We ran GGA-PBEsol on the (110) facet of tetragonal RuRh<sub>2</sub>Co intermetallic (P4/mmm, no. 123) (film thickness 7.5 Å) and found that its average nearest-neighbor distance ⟨d<sub>NN</sub>⟩ is 2.490 Å, its slab thickness between the outermost nuclei is 5.527 Å and its minimum distance between any two atoms is 2.477 Å.

When a Mo dopant on a Pt site in rhombohedral PtTe (platinum telluride) (R-3m, no. 166) (site fraction 1/14) is calculated with LDA (remark: doubtful: it includes the strain energy of another functional's geometry), the substitution energy E<sub>sub</sub> is 0.92 eV.

When V2Ru3 (I4/mmm) is calculated with r²SCAN+rVV10, the mean density of states in a window of roughly ±0.4 eV centred on E<sub>F</sub> is 0.801 states/eV per atom.

When As substituting for Si in Ca2Pt6Si3 (P31m) (1 in 9) is calculated with r²SCAN, the substitution energy E<sub>sub</sub> is 0.64 eV.

When Ga substituting for Al (8-fold site) in CoAgAl3 (P3m1) (1 in 18) is calculated with GAM, the mean density of states in a window of roughly ±0.4 eV centred on E<sub>F</sub> is 0.361 states/eV per atom.

We ran GGA-PBEsol on hexagonal CaPd<sub>4</sub>Al<sub>6</sub> intermetallic (P-6m2, no. 187) and found that its mean density of states in a window of roughly ±0.4 eV centred on E<sub>F</sub> is 0.356 states/eV per atom.

When the (11-20) facet of rhombohedral OsTlO<sub>3</sub> (osmium thallium oxide) (R-3, no. 148) (film thickness 10.9 Å) is calculated with HSE (remark: doubtful: the gap is so narrow that the bands may be crossed or inverted), the computed minimum direct band gap is 0.046 eV.

When a tetragonal Sc<sub>5</sub>Sb<sub>4</sub>S(001) slab (I4/mmm, no. 139) (film thickness 14.2 Å) is calculated with HSE03, the mean density of states in a window of roughly ±0.2 eV centred on E<sub>F</sub> is 0.203 states/eV per atom.

When orthorhombic Zr<sub>2</sub>Nb<sub>2</sub>BiSb (zirconium niobium bismuth antimonide) (Cmcm, no. 63) is calculated with HSE, the mean density of states in a window of roughly ±0.4 eV centred on E<sub>F</sub> is 0.420 states/eV per atom and the highest Gamma-point phonon wavenumber of the calculated cell is 246.2 cm^-1.

When monoclinic Ag<sub>4</sub>SiGeS<sub>6</sub> (Cm, no. 8) is calculated with r²SCAN, the volume per atom is 21.8 A^3/atom.

When a neutral vacant Au site (site 1 of 2) in orthorhombic ZrAu<sub>3</sub> intermetallic (Pmmn, no. 59) (32-atom supercell) is calculated with r²SCAN, the average outward breathing displacement of the defect's nearest neighbours is -0.062 Å and the maximum host-atom displacement is 0.103 Å.

When YZn3P3 (P63/mmc) is calculated with GAM, the computed energy gap between occupied and unoccupied states is 0.534 eV.

We ran HSE on the (100) facet of orthorhombic SrAg<sub>5</sub>Se<sub>4</sub> (strontium silver selenide) (Immm, no. 71) (film thickness 8.4 Å) (remark: doubtful: it includes the strain energy of another functional's geometry) and found that its γ<sub>surf</sub> is 0.29 J/m².

When Ca2CdSb2 (Pnma) is calculated with HSE, the computed minimum direct band gap is 0.898 eV.

We ran GGA-PBEsol on the (101) facet of tetragonal Ti<sub>4</sub>CrGe<sub>3</sub> (titanium chromium germanide) (I4/mcm, no. 140) (film thickness 6.6 Å) (remark: doubtful) and found that its average nearest-neighbor distance ⟨d<sub>NN</sub>⟩ is 2.527 Å, its slab thickness between the outermost nuclei is 5.470 Å and its minimum distance between any two atoms is 2.323 Å.

When a neutral vacant In site (site 1 of 6) in rhombohedral In<sub>6</sub>AlP<sub>5</sub>Sb<sub>2</sub> (R3m, no. 160) (pure-element reservoirs, 42-atom supercell) is calculated with r²SCAN (remark: doubtful), the formation enthalpy is 1.93 eV.